{"compound": "(101)-oriented CsAl(NH2)4 surface", "space_group": "P4/n", "system": "terminated by H (out of 3 H) over 2 H (out of NH2), N, N (out of NH2), 2 H (out of 3 H) and H, from the bulk band edges", "method": "r2SCAN+rVV10", "electron affinity (EA) [eV]": 0.59}